{"compound": "MgZnSn₂Se₃Te", "space_group": "Cm, monoclinic", "method": "DFT-HSE06", "ΔEf [eV per atom]": -0.6}
{"compound": "PdZn₃N", "space_group": "Pm-3m, cubic", "method": "DFT-HSE06", "frequency of the lowest Γ-point optical mode (negative values denote imaginary frequencies) [cm⁻¹]": -57.24}
{"compound": "Ta₂IrAl₃", "space_group": "P6₃/mmc, hexagonal", "method": "DFT-PBEsol", "electronic density of states near the Fermi level (within about 0.4 eV) [states/eV per atom]": 0.512, "Voigt–Reuss–Hill shear modulus [GPa]": 113.8, "VRH Young's modulus [GPa]": 286.7, "C11 [GPa]": 335.5, "C12 [GPa]": 112.7, "C13 [GPa]": 134.0}
{"compound": "KGaSe2", "space_group": "C2/c", "system": "+1.6% biaxial strain in the (001) plane", "method": "DFT-r2SCAN", "cell length a [Å]": 8.575, "lattice parameter b [Å]": 10.89, "length of lattice vector c [Å]": 6.291, "mass per unit volume [g/cc]": 3.558, "average nearest-neighbor distance ⟨dNN⟩ [Å]": 2.648, "shortest K nearest-neighbour distance [Å]": 3.317}
{"compound": "TaIrSn", "space_group": "F-43m, cubic", "method": "DFT-r2SCAN", "C44 [GPa]": 90.00, "νH": 0.316, "polycrystalline longitudinal sound velocity [km/s]": 4.756, "transverse wave speed cT in a polycrystalline solid [km/s]": 2.469, "ΘD (elastic) [K]": 303.9}
{"compound": "GaBiS₄", "space_group": "Cmmm, orthorhombic", "method": "HISS", "remark": "doubtful: it relaxed to a cell whose proportions differ from the given one's by over 8%", "frequency of the lowest Γ-point optical mode (negative values denote imaginary frequencies) [cm⁻¹]": -113.3}
{"compound": "Sr₆S₅Se", "space_group": "C2/m, monoclinic", "method": "DFT-HSE06", "remark": "without LO-TO splitting", "highest phonon wavenumber at q = 0 (without LO–TO splitting) [cm⁻¹]": 240}
{"compound": "Al₄GaNAs₄", "space_group": "I-4, tetragonal", "method": "LAK", "remark": "doubtful: it includes the strain energy of another functional's geometry", "ΔEf [eV per atom]": -0.6}
{"compound": "TiVGe", "space_group": "I4/mmm, tetragonal", "method": "HSE12s", "mean atomic volume [Å^3/atom]": 15}
{"compound": "rock salt CdSe", "system": "+2% biaxial strain parallel to (001), zero out-of-plane strain", "method": "optB86b-vdW", "remark": "without LO-TO splitting", "highest phonon wavenumber at q = 0 (without LO–TO splitting) [cm⁻¹]": 101, "measured": "unstrained CdSe (P63mc): zone-centre TO phonon = 173.8 cm⁻¹ (single crystal, A1 or E1 not distinguished, Raman scattering)"}
{"compound": "Hf₂PdN", "space_group": "R3m, rhombohedral", "method": "OFR2", "electronic density of states near the Fermi level (within about 0.2 eV) [states/eV per atom]": 0.609, "Fermi-surface average of vF [10⁵ m/s]": 2.986}
{"compound": "Ba2Zn2AsSbF2", "space_group": "P4mm", "method": "PET-MAD-S 1.6 (machine-learned potential)", "Voigt–Reuss–Hill shear modulus [GPa]": 26.45, "VRH Young's modulus [GPa]": 67.06, "C11 [GPa]": 99.37, "C12 [GPa]": 17.92, "C13 [GPa]": 35.97, "C33 [GPa]": 59.58}
{"compound": "Zn₃SSeTe", "space_group": "Cm, monoclinic", "method": "DFT (LDA)", "calculated Eg^dir [eV]": 0.867}
{"compound": "Zn5Se2Te3", "space_group": "R3m", "method": "PBEsol+U", "calculated bandgap energy [eV]": 0.6}
{"compound": "HfZrTiTe₃S₃", "space_group": "P1, triclinic", "method": "HSE06+D3(BJ)", "calculated bandgap energy [eV]": 0.0}
{"compound": "BaHOI", "space_group": "P6₃mc, hexagonal", "method": "SG4", "frequency of the lowest Γ-point optical mode (negative values denote imaginary frequencies) [cm⁻¹]": 15.21, "⟨ε∞⟩": 3.516, "direction-averaged n(0)": 1.875, "birefringence (ne − no)": 0.022}
{"compound": "Re₄S₄Te₃Se", "space_group": "R3m, rhombohedral", "method": "DFT (LDA)", "electronic density of states near the Fermi level (within about 0.4 eV) [states/eV per atom]": 0.203}
{"compound": "Co₄Pt₅", "space_group": "I4/mmm, tetragonal", "method": "EAM (force field)", "C44 [GPa]": 97.67, "νH": 0.373, "polycrystalline longitudinal sound velocity [km/s]": 4.473, "transverse wave speed cT in a polycrystalline solid [km/s]": 2.011, "ΘD (elastic) [K]": 286.3}
{"compound": "CdHgTl2Cl2", "space_group": "P-4m2", "method": "vdW-DF3-opt1", "remark": "doubtful: it includes the strain energy of another functional's geometry", "ΔE_mix vs. P4/nmm HgTlCl and P4/nmm CdTlCl [meV per atom]": -5.797}
{"compound": "Cs₂CdS₂", "space_group": "Ibam, orthorhombic", "method": "DFT-PBEsol", "static relative permittivity": 10}
{"compound": "MoNiAl2", "space_group": "Fm-3m", "system": "+3% biaxial strain in the (001) plane", "method": "DFT-HSE06", "frequency of the lowest Γ-point optical mode (negative values denote imaginary frequencies) [cm⁻¹]": 170.2}
{"compound": "V₃N₂", "space_group": "R-3c, rhombohedral", "method": "DFT-r2SCAN", "room-temperature resistivity [μΩ-cm]": 55}
{"compound": "ScHfPtZn", "space_group": "P4mm, tetragonal", "method": "PET-OMAD-S (machine-learned potential)", "remark": "without LO-TO splitting", "highest phonon wavenumber at q = 0 (without LO–TO splitting) [cm⁻¹]": 238}
{"compound": "Sn2Hg2SeTe3", "space_group": "R3m", "method": "r2SCAN+rVV10+SOC", "remark": "doubtful: it includes the strain energy of another functional's geometry", "ΔEf [eV per atom]": -0.2}